DFT results

amorphous InGaZnO4 (cooled at 270 K/ps), O atom (bonded to 1 In and 2 Ga; 1.62 Å from the defect) at interstitial H (charge -1; as a hydroxyl; nearest metals Zn at 2.5 Å, Ga at 2.6 Å, Zn at 2.6 Å, Ga at 2.8 Å and In at 2.8 Å) by HSE06 on r2SCAN geometries (remark: such values missed their lab check; a learned potential made the glass; it may ionize in a larger cell; metals trap two of the electrons, and in HSE06 such forms are almost never as stable as charge +1) -> quadrupole coupling C_Q of ¹⁷O 3.85 MHz
amorphous Ga2O3, O atom (bonded to 3 Ga; 3.84 Å from the defect) at interstitial H (charge -1; as a hydroxyl; nearest metals Ga at 2.4 Å, Ga at 2.4 Å, Ga at 2.8 Å, Ga at 3.2 Å and Ga at 3.4 Å) by LAK on r2SCAN geometries (remark: such values missed their lab check; a learned potential made the glass; metals trap two of the electrons, and in HSE06 such forms are almost never as stable as charge +1; includes a lasting rearrangement of the glass) -> quadrupole coupling C_Q of ¹⁷O 4.43 MHz
amorphous In-Ga-Zn oxide (In:Ga:Zn = 2:2:1), O atom (of a hydroxyl; neighbours Ga at 1.82 Å (which has 4 O), In at 2.13 Å (6 O); H at 1.010 Å; 1.01 Å from the defect) at interstitial H (charge +1; as a hydroxyl; nearest metals Ga at 2.3 Å, Ga at 2.3 Å, Zn at 2.4 Å, Zn at 2.5 Å and In at 2.6 Å) by HSE06 on r2SCAN geometries (remark: such values missed their lab check; a learned potential made the glass; includes a lasting rearrangement of the glass) -> quadrupole coupling C_Q of ¹⁷O 5.36 MHz, field-gradient asymmetry η 0.38
amorphous In-Ga oxide (In:Ga = 3:1), O atom (bonded to 4 In; 3.01 Å from the defect) at an O vacancy (charge +2; the missing O was bonded to 3 In; nearest metals In at 2.2 Å, In at 2.3 Å, In at 2.3 Å, In at 3.6 Å and In at 3.6 Å) by r²SCAN (remark: such values missed their lab check; a learned potential made the glass) -> quadrupole coupling C_Q of ¹⁷O 3.16 MHz, field-gradient asymmetry η 0.66
amorphous mixed oxide of indium, gallium and zinc in the atomic proportions 3:1:1, O atom (bonded to 3 In and 1 Zn; 3.04 Å from the defect) at an O vacancy (charge 0; the missing O was bonded to 2 In and 1 Zn; nearest metals In at 1.7 Å, Zn at 1.8 Å, In at 1.9 Å, In at 3.3 Å and Zn at 3.3 Å) by r²SCAN (remark: such values missed their lab check; a learned potential made the glass; it may ionize in a larger cell; includes a lasting rearrangement of the glass) -> quadrupole coupling C_Q of ¹⁷O -1.91 MHz, field-gradient asymmetry η 0.64
amorphous In-Ga-Zn oxide (In:Ga:Zn = 3:1:2), O atom (bonded to 2 Ga and 1 Zn; 3.63 Å from the defect) at interstitial H (charge -1; as a hydroxyl; nearest metals Zn at 2.2 Å, In at 2.5 Å, In at 2.7 Å, Ga at 3.3 Å and Ga at 3.3 Å) by r²SCAN (remark: such values missed their lab check; a learned potential made the glass; the structure isn't a minimum in HSE06; it may ionize in a larger cell; metals trap two of the electrons, and in HSE06 such forms are almost never as stable as charge +1; includes a lasting rearrangement of the glass; the sign means little, as η is near 1) -> quadrupole coupling C_Q of ¹⁷O 6.13 MHz, field-gradient asymmetry η 0.92
amorphous mixed oxide of indium, gallium and zinc in the atomic proportions 2:1:1, O atom (bonded to 3 In; 2.78 Å from the defect) at an O vacancy (charge 0; the missing O was bonded to 3 In and 1 Zn; nearest metals Zn at 1.7 Å, In at 2.1 Å, In at 2.1 Å, In at 2.6 Å and In at 3.5 Å) by r²SCAN (remark: such values missed their lab check; a learned potential made the glass) -> quadrupole coupling C_Q of ¹⁷O 6.15 MHz, field-gradient asymmetry η 0.41
amorphous mixed oxide of indium, gallium and zinc in the atomic proportions 4:2:3, O atom (bonded to 1 In and 3 Zn; 3.00 Å from the defect) at interstitial H (charge -1; as H on metal; nearest metals In at 1.8 Å, Zn at 1.8 Å, Ga at 2.8 Å, In at 2.9 Å and Zn at 3.0 Å) by r²SCAN (remark: such values missed their lab check; a learned potential made the glass; usually not the lowest form at this charge) -> quadrupole coupling C_Q of ¹⁷O -2.16 MHz, field-gradient asymmetry η 0.82